- SiO$_2$(101) (α-cristobalite, single SiOH: 4.9 nm⁻²), C atom (in C10H18HfNO; bonded to H, O and 2 C) of the adsorbed product of the step O-Hf(C5H5)(NMe2)2* + iPrOH → O-Hf(C5H5)(NMe2)(OiPr)* + HNMe2 (earlier: HfCp(NMe2)3 binds at O-H and loses NMe2 as HNMe2), coverage = 0.61/nm2: r²SCAN+rVV10 (remark: the product may have lower forms) r(C-H) 1.10 angstrom, r(C-O) 1.43 angstrom, bonded C–C distance 1.52 angstrom, height above the topmost non-hydrogen atom of the adsorbate-free surface 2.2 angstrom